Calculated properties

Within PBE0-D4//rev-vdW-DF2, the sublimation 1/2 Al2(C11H21N3Si2)2(Me)2(s) → AlC12H24N3Si2(g) (C11H21N3Si2 has SMILES C[Si](C)(C)N=c1cccc([N-][Si](C)(C)C)[n-]1) (molecular crystal, space group P21/c, 4 formula units per primitive cell) (remark: the same calculation in rev-vdW-DF2 missed its lab check on differences between like compounds) is found to have a static sublimation energy (no vibrations) of 337.4 kJ/mol and a sublimation enthalpy at 298 K (estimated as the static energy minus 2RT) of 332.4 kJ/mol.
solid Y(hmds)(C5Me5)2 (molecular crystal, space group P-3, Z = 6 in the primitive cell, hypothetical structure based on the La analogue) was studied in PBE0-D4//rev-vdW-DF2 (remark: the same calculation in rev-vdW-DF2 missed its lab check on differences between like compounds), where its static sublimation energy (no vibrations) equals 119.5 kJ/mol, its sublimation enthalpy at 298 K (estimated as the static energy minus 2RT) equals 114.5 kJ/mol and its D4 dispersion part of the static sublimation energy equals 147.2 kJ/mol.
Within r2SCAN-D4//rev-vdW-DF2, the formation of YbC10H12N(g) from 1/2 Yb2(C5H5)4(NH2)2(s) (molecular crystal, space group I222) (remark: the same calculation in rev-vdW-DF2 missed its lab check on differences between like compounds) is found to have a static sublimation energy (no vibrations) of 202.2 kJ/mol and a sublimation enthalpy at 298 K of 193.9 kJ/mol.
Within r2SCAN-D4//rev-vdW-DF2, the sublimation Ti2(C8H13O3)2(OiPr)6(s) → Ti2(C8H13O3)2(OiPr)6(g) (C8H13O3 has SMILES CC([O-])=CC(=O)OC(C)(C)C) (molecular crystal, space group P-1, Z = 2 in the primitive cell, hypothetical structure based on the Zr analogue) (remark: the same calculation in rev-vdW-DF2 missed its lab check on differences between like compounds) is found to have a static sublimation energy (no vibrations) of 138.6 kJ/mol, a sublimation enthalpy at 298 K (estimated as the static energy minus 2RT) of 133.7 kJ/mol and a D4 dispersion part of the static sublimation energy of 115.4 kJ/mol.
the sublimation 1/2 Al2(C9H14N2)2(Me)2(s) → AlC10H17N2(g) (C9H14N2 has SMILES CC(C)(C)[N-]Cc1ccc[n-]1) (molecular crystal, space group P21/c, Z = 4 in the primitive cell) was studied in PBE0-D4//rev-vdW-DF2 (remark: the same calculation in rev-vdW-DF2 missed its lab check on differences between like compounds), where its static sublimation energy (no vibrations) equals 194.8 kJ/mol and its sublimation enthalpy at 298 K (estimated as the static energy minus 2RT) equals 189.8 kJ/mol.
Within PBE0-D4//rev-vdW-DF2, solid C4H10BCl3O (SMILES CC[O+](CC)[B-](Cl)(Cl)Cl) (molecular crystal, space group Pbcn, 8 formula units per primitive cell) (remark: the same calculation in rev-vdW-DF2 missed its lab check on differences between like compounds) is found to have a static sublimation energy (no vibrations) of 87.2 kJ/mol, a sublimation enthalpy at 298 K of 82.5 kJ/mol and a D4 dispersion part of the static sublimation energy of 69.7 kJ/mol.
solid Lu(bipy)(C6H9O2)3 (C6H9O2 has SMILES CCC(=O)C=C(C)[O-]) (molecular crystal, space group P21/c, Z = 4 in the primitive cell, hypothetical structure based on the Er analogue) was studied in rev-vdW-DF2 (remark: this method missed its lab check on differences between like compounds; this functional's sublimation energies depend on the pseudopotentials), where its static sublimation energy (no vibrations) equals 210.5 kJ/mol, its sublimation enthalpy at 298 K (estimated as the static energy minus 2RT) equals 205.5 kJ/mol, its energy to separate the crystal into unrelaxed molecules equals 228.0 kJ/mol and its energy change of a free molecule on relaxing from its shape in the crystal equals -17.6 kJ/mol.
Within r2SCAN+rVV10//rev-vdW-DF2, solid La(bipy)(hfac)3 (hypothetical molecular solid isotypic with the terbium analogue, ordered approximant of a disordered crystal, P-1, Z(primitive) = 4) (remark: the same calculation in rev-vdW-DF2 missed its lab check on differences between like compounds) is found to have a static sublimation energy (no vibrations) of 204.1 kJ/mol and a sublimation enthalpy at 298 K (estimated as the static energy minus 2RT) of 199.1 kJ/mol.
Within rev-vdW-DF2, solid Ir(C9H15O2)3 (C9H15O2 has SMILES CCCCC(C(C)=O)=C(C)[O-]) (molecular crystal, space group P-1, Z = 2 in the primitive cell, hypothetical structure based on the Co analogue) (remark: this method missed its lab check on differences between like compounds; this functional's sublimation energies depend on the pseudopotentials) is found to have a static sublimation energy (no vibrations) of 204.0 kJ/mol, a sublimation enthalpy at 298 K (estimated as the static energy minus 2RT) of 199.0 kJ/mol, an energy to separate the crystal into unrelaxed molecules of 221.2 kJ/mol and an energy change of a free molecule on relaxing from its shape in the crystal of -17.2 kJ/mol.
Within r2SCAN+rVV10//rev-vdW-DF2, the sublimation Ga2(C7H16NO2)2(Me)4(s) → Ga2(C7H16NO2)2(Me)4(g) (C7H16NO2 has SMILES COCCNCC(C)(C)[O-]) (molecular crystal, space group P-1, 2 formula units per primitive cell, hypothetical packing copied from the Al analogue) (remark: the same calculation in rev-vdW-DF2 missed its lab check on differences between like compounds) is found to have a static sublimation energy (no vibrations) of 155.2 kJ/mol and a sublimation enthalpy at 298 K (estimated as the static energy minus 2RT) of 150.3 kJ/mol.
Within rev-vdW-DF2, solid Cr(C11H12O)(CO)3 (C11H12O has SMILES C=C(C)C1Cc2ccccc2O1) (molecular crystal, space group P43212, 8 formula units per primitive cell) (remark: this method missed its lab check on differences between like compounds; this functional's sublimation energies depend on the pseudopotentials) is found to have a static sublimation energy (no vibrations) of 123.9 kJ/mol, a sublimation enthalpy at 298 K (estimated as the static energy minus 2RT) of 118.9 kJ/mol, an energy to separate the crystal into unrelaxed molecules of 128.4 kJ/mol and an energy change of a free molecule on relaxing from its shape in the crystal of -4.6 kJ/mol.
the sublimation Cu4(C6H6F9O3P)4(O2CCF3)4(s) → Cu4(C6H6F9O3P)4(O2CCF3)4(g) (C6H6F9O3P has SMILES FC(F)(F)COP(OCC(F)(F)F)OCC(F)(F)F) (molecular crystal, space group C2/c, 2 formula units per primitive cell, an ordered model of a disordered crystal) was studied in rev-vdW-DF2 (remark: this method missed its lab check on differences between like compounds; this functional's sublimation energies depend on the pseudopotentials), where its static sublimation energy (no vibrations) equals 214.5 kJ/mol, its sublimation enthalpy at 298 K (estimated as the static energy minus 2RT) equals 209.6 kJ/mol, its energy to separate the crystal into unrelaxed molecules equals 250.9 kJ/mol and its energy change of a free molecule on relaxing from its shape in the crystal equals -36.4 kJ/mol.
Within PBE0-D4//rev-vdW-DF2, solid Ba(diglyme)2(C2H12B2N)2 (C2H12B2N has SMILES [BH3-][N+]([BH3-])(C)C) (molecular crystal, space group P21/c, Z = 4 in the primitive cell) (remark: the same calculation in rev-vdW-DF2 missed its lab check on differences between like compounds) is found to have a static sublimation energy (no vibrations) of 149.8 kJ/mol, a sublimation enthalpy at 298 K (estimated as the static energy minus 2RT) of 144.8 kJ/mol and a D4 dispersion part of the static sublimation energy of 141.7 kJ/mol.
the sublimation 1/2 In2(C12H26N2O2)2(Me)2(s) → InC13H29N2O2(g) (C12H26N2O2 has SMILES CN(C)CCN(CC(C)(C)[O-])CC(C)(C)[O-]) (molecular crystal, space group P21/c, Z = 2 in the primitive cell, hypothetical structure based on the Al analogue) was studied in r2SCAN+rVV10//rev-vdW-DF2 (remark: the same calculation in rev-vdW-DF2 missed its lab check on differences between like compounds), where its static sublimation energy (no vibrations) equals 163.1 kJ/mol and its sublimation enthalpy at 298 K (estimated as the static energy minus 2RT) equals 158.1 kJ/mol.
Within r2SCAN+rVV10//rev-vdW-DF2, solid Cr(C10H9)2 (C10H9 has SMILES Cc1cc2cccc[c-]2c1) (molecular crystal, space group P21/c, Z = 2 in the primitive cell) (remark: the same calculation in rev-vdW-DF2 missed its lab check on differences between like compounds) is found to have a static sublimation energy (no vibrations) of 126.1 kJ/mol and a sublimation enthalpy at 298 K of 121.2 kJ/mol.
solid Fe(C9H10BN6)2 (C9H10BN6 has SMILES c1cnn([BH-](n2cccn2)n2cccn2)c1) (molecular crystal, space group P21/c, Z = 4 in the primitive cell) was studied in rev-vdW-DF2 (remark: this method missed its lab check on differences between like compounds; this functional's sublimation energies depend on the pseudopotentials), where its static sublimation energy (no vibrations) equals 139.0 kJ/mol, its sublimation enthalpy at 298 K (estimated as the static energy minus 2RT) equals 134.0 kJ/mol, its energy to separate the crystal into unrelaxed molecules equals 146.2 kJ/mol and its energy change of a free molecule on relaxing from its shape in the crystal equals -7.2 kJ/mol.
solid Fe(C7H9O)(C5H5) (C7H9O has SMILES CC(O)c1cc[cH-]c1) (molecular crystal, space group I41cd, Z = 8 in the primitive cell) was studied in r2SCAN+rVV10//rev-vdW-DF2 (remark: the same calculation in rev-vdW-DF2 missed its lab check on differences between like compounds), where its static sublimation energy (no vibrations) equals 117.4 kJ/mol and its sublimation enthalpy at 298 K (estimated as the static energy minus 2RT) equals 112.4 kJ/mol.
solid Fe(C5H4Cl)2 (C5H4Cl has SMILES Clc1cc[cH-]c1) (molecular crystal, space group C2/c, Z = 2 in the primitive cell) was studied in PBE0-D4//rev-vdW-DF2 (remark: the same calculation in rev-vdW-DF2 missed its lab check on differences between like compounds), where its static sublimation energy (no vibrations) equals 88.7 kJ/mol, its sublimation enthalpy at 298 K equals 83.2 kJ/mol and its D4 dispersion part of the static sublimation energy equals 96.3 kJ/mol.
Within r2SCAN+rVV10//rev-vdW-DF2, the vaporization of solid CdBr2 to CdBr2(g) (layered structure, space group R-3m, 1 formula unit per primitive cell) (remark: the same calculation in rev-vdW-DF2 missed its lab check on differences between like compounds; the volume may be wrong, to judge by measurements) is found to have a static sublimation energy (no vibrations) of 180.2 kJ/mol and a sublimation enthalpy at 298 K of 176.7 kJ/mol.
Within r2SCAN+rVV10//rev-vdW-DF2, solid Sc(C13H28N3)3 (C13H28N3 has SMILES CC(C)N=C([N-]C(C)C)N(C(C)C)C(C)C) (molecular crystal, space group P21/c, Z = 4 in the primitive cell, hypothetical structure based on the Ce analogue) (remark: the same calculation in rev-vdW-DF2 missed its lab check on differences between like compounds) is found to have a static sublimation energy (no vibrations) of 184.7 kJ/mol and a sublimation enthalpy at 298 K (estimated as the static energy minus 2RT) of 179.8 kJ/mol.
Within rev-vdW-DF2, solid Fe(C6H6O)(CO)3 (C6H6O has SMILES C=c1ccoc1=C) (molecular crystal, space group P2/c, Z = 4 in the primitive cell) (remark: this method missed its lab check on differences between like compounds; this functional's sublimation energies depend on the pseudopotentials) is found to have a static sublimation energy (no vibrations) of 80.6 kJ/mol, a sublimation enthalpy at 298 K of 75.2 kJ/mol, an energy to separate the crystal into unrelaxed molecules of 81.5 kJ/mol and an energy change of a free molecule on relaxing from its shape in the crystal of -0.9 kJ/mol.
the sublimation 1/2 Mg2(C8H11N2)2(tBu)2(s) → MgC12H20N2(g) (C8H11N2 has SMILES CC(C)N=Cc1ccc[n-]1) (crystalline molecular solid, P-1 symmetry, primitive-cell Z = 1) was studied in PBE0-D4//rev-vdW-DF2 (remark: the same calculation in rev-vdW-DF2 missed its lab check on differences between like compounds), where its static sublimation energy (no vibrations) equals 133.8 kJ/mol and its sublimation enthalpy at 298 K equals 129.7 kJ/mol.
Within rev-vdW-DF2, solid Re(C12H21N2)O3 (C12H21N2 has SMILES Cc1c(C(C)(C)C)n[n-]c1C(C)(C)C) (molecular crystal, space group P21/c, Z = 4 in the primitive cell) (remark: this method missed its lab check on differences between like compounds; this functional's sublimation energies depend on the pseudopotentials) is found to have a static sublimation energy (no vibrations) of 126.8 kJ/mol, a sublimation enthalpy at 298 K (estimated as the static energy minus 2RT) of 121.8 kJ/mol, an energy to separate the crystal into unrelaxed molecules of 134.0 kJ/mol and an energy change of a free molecule on relaxing from its shape in the crystal of -7.2 kJ/mol.
solid C8H18S2Te (SMILES CC(C)(C)S[Te]SC(C)(C)C) (molecular crystal, space group C2/c, 2 formula units per primitive cell) was studied in PBE0-D4//rev-vdW-DF2 (remark: the same calculation in rev-vdW-DF2 missed its lab check on differences between like compounds), where its static sublimation energy (no vibrations) equals 95.7 kJ/mol, its sublimation enthalpy at 298 K equals 91.2 kJ/mol and its D4 dispersion part of the static sublimation energy equals 104.6 kJ/mol.
solid C12H28GeN2S2Te (SMILES CN(C)CC(C)(C)[S][Ge]1([Te-])[S]C(C)(C)C[N+]1(C)C) (molecular crystal, space group P21/c, 4 formula units per primitive cell) was studied in PBE0-D4//rev-vdW-DF2 (remark: the same calculation in rev-vdW-DF2 missed its lab check on differences between like compounds), where its static sublimation energy (no vibrations) equals 126.7 kJ/mol, its sublimation enthalpy at 298 K (estimated as the static energy minus 2RT) equals 121.8 kJ/mol and its D4 dispersion part of the static sublimation energy equals 123.1 kJ/mol.
the sublimation 1/4 Cu4(C6H14PSe2)4(s) → CuC6H14PSe2(g) (C6H14PSe2 has SMILES CC(C)P(=[Se])([Se-])C(C)C) (molecular crystal, space group P21/c, Z = 4 in the primitive cell) was studied in rev-vdW-DF2 (remark: this method missed its lab check on differences between like compounds; this functional's sublimation energies depend on the pseudopotentials), where its static sublimation energy (no vibrations) equals 207.5 kJ/mol and its sublimation enthalpy at 298 K (estimated as the static energy minus 2RT) equals 202.5 kJ/mol.
solid Cr(C9H12O3)(CO)3 (C9H12O3 has SMILES COc1cc(OC)cc(OC)c1) (molecular crystal, space group R3c, Z = 2 in the primitive cell) was studied in rev-vdW-DF2 (remark: this method missed its lab check on differences between like compounds; this functional's sublimation energies depend on the pseudopotentials), where its static sublimation energy (no vibrations) equals 135.4 kJ/mol, its sublimation enthalpy at 298 K equals 128.5 kJ/mol, its energy to separate the crystal into unrelaxed molecules equals 145.6 kJ/mol and its energy change of a free molecule on relaxing from its shape in the crystal equals -10.3 kJ/mol.
solid Yb(C11H21Si2)3 (C11H21Si2 has SMILES C[Si](C)(C)c1cc[c-]([Si](C)(C)C)c1) (molecular crystal, space group P21/c, Z = 4 in the primitive cell) was studied in r2SCAN-D4//rev-vdW-DF2 (remark: the same calculation in rev-vdW-DF2 missed its lab check on differences between like compounds), where its static sublimation energy (no vibrations) equals 154.8 kJ/mol, its sublimation enthalpy at 298 K (estimated as the static energy minus 2RT) equals 149.9 kJ/mol and its D4 dispersion part of the static sublimation energy equals 122.1 kJ/mol.
the sublimation Mg2(hmds)2(C4H9)2(s) → Mg2(hmds)2(C4H9)2(g) (C4H9 has SMILES [CH2-]CCC) (molecular crystal, space group C2/c, Z = 2 in the primitive cell) was studied in PBE0-D4//rev-vdW-DF2 (remark: the same calculation in rev-vdW-DF2 missed its lab check on differences between like compounds), where its static sublimation energy (no vibrations) equals 127.2 kJ/mol, its sublimation enthalpy at 298 K (estimated as the static energy minus 2RT) equals 122.3 kJ/mol and its D4 dispersion part of the static sublimation energy equals 151.1 kJ/mol.
solid Lu(C9H19N2)(C5Me5)2 (C9H19N2 has SMILES CCC(=NC(C)C)[N-]C(C)C) (molecular crystal, space group P21/c, 4 formula units per primitive cell, hypothetical packing copied from the Y analogue) was studied in r2SCAN+rVV10//rev-vdW-DF2 (remark: the same calculation in rev-vdW-DF2 missed its lab check on differences between like compounds), where its static sublimation energy (no vibrations) equals 157.3 kJ/mol and its sublimation enthalpy at 298 K (estimated as the static energy minus 2RT) equals 152.3 kJ/mol.
Within rev-vdW-DF2, solid Cd(C17H29)2 (C17H29 has SMILES CC(C)(C)c1cc(C(C)(C)C)[c-](C(C)(C)C)c1) (molecular crystal, space group P21/c, 2 formula units per primitive cell) (remark: this method missed its lab check on differences between like compounds; this functional's sublimation energies depend on the pseudopotentials) is found to have a static sublimation energy (no vibrations) of 162.1 kJ/mol, a sublimation enthalpy at 298 K (estimated as the static energy minus 2RT) of 157.1 kJ/mol, an energy to separate the crystal into unrelaxed molecules of 166.9 kJ/mol and an energy change of a free molecule on relaxing from its shape in the crystal of -4.9 kJ/mol.
Within rev-vdW-DF2, solid Cr(C16H22Si2) (C16H22Si2 has SMILES C[Si](C)(c1ccccc1)[Si](C)(C)c1ccccc1) (molecular crystal, space group Pnma, 4 formula units per primitive cell) (remark: this method missed its lab check on differences between like compounds; this functional's sublimation energies depend on the pseudopotentials) is found to have a static sublimation energy (no vibrations) of 122.2 kJ/mol, a sublimation enthalpy at 298 K of 117.3 kJ/mol, an energy to separate the crystal into unrelaxed molecules of 124.3 kJ/mol and an energy change of a free molecule on relaxing from its shape in the crystal of -2.1 kJ/mol.